Calculated properties

Mg4TiSnO8 [No. 2] (-1.5% biaxial strain in the (001) plane, other dimensions held) was studied in r2SCAN meta-GGA, where its strain-induced change in total energy equals 6.583 meV atom⁻¹ and its average in-plane stress (tensile positive) equals -5.563 GPa.
Within MACE-MPA-0 (machine-learned potential), HfZr2NiSi4 [No. 6] (-1.5% biaxial strain in the (010) plane) is found to have a strain-induced change in total energy of 5.078 meV atom⁻¹ and an average in-plane stress (tensile positive) of -3.376 GPa.
Within MACE-MPA-0 (machine-learned potential), double perovskite barium iron molybdenum oxide (-0.8% biaxial strain in the (110) plane) is found to have a strain-induced change in total energy of 1.280 meV atom⁻¹ and an average in-plane stress (tensile positive) of -1.875 GPa.
Cs2Li2RhO4 [No. 71] (+3% biaxial strain in the (001) plane, other dimensions held) was studied in PET-OMat-S (machine-learned potential), where its strain-induced change in total energy equals 11.39 meV atom⁻¹ and its average in-plane stress (tensile positive) equals 3.408 GPa.
Within MACE-MPA-0+D3(BJ) (machine-learned potential), W3Se3S2Te [No. 8] (+4.5% shear strain between [100] and [010]) is found to have a strain-induced change in total energy of 9.827 meV atom⁻¹ and a shearing stress of 3.464 GPa.
wurtzite beryllium monoxide [No. 186] (+3.6% shear strain between [11-20] and [1-100]) was studied in r2SCAN meta-GGA, where its strain-induced change in total energy equals 4.618 meV atom⁻¹ and its shearing stress equals 5.979 GPa.
Pt2Ni3Al5 [No. 10] (+2.4% uniaxial strain along [001]) was studied in PET-OMat-S (machine-learned potential), where its strain-induced change in total energy equals 1.521 meV atom⁻¹ and its uniaxial tensile stress (negative in compression) equals 1.330 GPa.
Ta2Nb2VC5 [No. 160] (+1.5% biaxial strain in the (0001) plane) was studied in MACE-MPA-0 (machine-learned potential), where its strain-induced change in total energy equals 8.764 meV atom⁻¹ and its average in-plane stress (tensile positive) equals 8.434 GPa.
Within BLYP, indium gallium zinc oxide [No. 160] (-1.5% biaxial strain in the (11-20) plane) is found to have a strain-induced change in total energy of 4.011 meV atom⁻¹ and an average in-plane stress (tensile positive) of -3.295 GPa.
Hg3Zn4Te7 [No. 160] (-3% biaxial strain in the (0001) plane) was studied in Stillinger-Weber (force field), where its strain-induced change in total energy equals 13.79 meV atom⁻¹ and its average in-plane stress (tensile positive) equals -2.297 GPa.
Within r2SCAN meta-GGA, Sc2InGaO6 [No. 146] (+1.5% uniaxial strain along [11-20], other dimensions held) is found to have a strain-induced change in total energy of 2.386 meV atom⁻¹ and a uniaxial tensile stress (negative in compression) of 4.778 GPa.
Within PET-OMat-S+D3(BJ) (machine-learned potential), In4Al2P3Sb2As [No. 146] (-2.25% biaxial strain in the (10-10) plane, other dimensions held) is found to have a strain-induced change in total energy of 11.60 meV atom⁻¹ and an average in-plane stress (tensile positive) of -3.196 GPa.
A15 V3Ir [No. 223] (-1.2% biaxial strain in the (110) plane) was studied in MACE-MPA-0 (machine-learned potential), where its strain-induced change in total energy equals 4.758 meV atom⁻¹ and its average in-plane stress (tensile positive) equals -4.846 GPa.
Sn4Ge4SeSTe6 [No. 6] (-1% biaxial strain in the (001) plane) was studied in GGA-PBEsol, where its strain-induced change in total energy equals 1.519 meV atom⁻¹ and its average in-plane stress (tensile positive) equals -0.844 GPa.
Within HSE06 hybrid DFT, RuAgF6 [R-3] (-1.2% uniaxial strain along [0001]) (remark: doubtful: the cell may not be fully relaxed) is found to have a strain-induced change in total energy of -0.174 meV atom⁻¹.
Zr3GeO8 [I-42m] (+0.8% uniaxial strain along [001]) was studied in PET-OMAD-S (machine-learned potential), where its strain-induced change in total energy equals 0.595 meV atom⁻¹ and its uniaxial tensile stress (negative in compression) equals 2.174 GPa.